Simulation summary

DFT (r2SCAN) predicts that WIr12In3B2 (space group P-4m2, no. 115) has a B_0 of 287 GPa.

DFT-PBEsol predicts that HfTa2N4H2 (space group P-3m1, no. 164) has a B_0 of 109 GPa.

DFT (r2SCAN) predicts that Th3Ir2Ga2 (space group Immm, no. 71) has a B_0 of 120 GPa.

r2SCAN+U gives Co2VO4 (space group Pmn21) a B_0 of 171 GPa.

r2SCAN+U predicts that Ho2Cr2O7 (space group P1, no. 1) has a B_0 of 174 GPa.

DFT (r2SCAN) predicts that Co2Pd5Pt2Sn (space group Cmmm, no. 65) has a B_0 of 185 GPa.

DFT (LDA) predicts that PdIn (space group Pm-3m) has a B_0 of 152 GPa.

DFT (r2SCAN) predicts that Rh3Be2As (space group P-3m1) has a B_0 of 200 GPa.

DFT (r2SCAN) gives Sc2Br3 (space group C2/m, no. 12) a B_0 of 12 GPa.

DFT (r2SCAN) gives scandium orthoaluminate (space group R3c, no. 161) a B_0 of 195 GPa. Experimentally, ScAlO3 (orthorhombic perovskite, Pnma) has a bulk modulus of 232 GPa (298 K).

r2SCAN+rVV10 gives NaIn2Bi (space group Pmma, no. 51) a B_0 of 38 GPa.

DFT (r2SCAN) predicts that Sm2CrCo3Si4 (space group P-4m2, no. 115) has a B_0 of 118 GPa.

r2SCAN+rVV10 predicts that CaMg3Cd2Bi4 (space group P2/m, no. 10) has a B_0 of 42 GPa.

r2SCAN+rVV10 predicts that Zr(HPO4)F2 (space group P-1, no. 2) has a B_0 of 37 GPa.

r2SCAN+rVV10 gives CrTeI (space group P21/m, no. 11) a B_0 of 24 GPa.

DFT (r2SCAN) predicts that Mn2CuGa (space group P4/mmm, no. 123) has a B_0 of 96 GPa.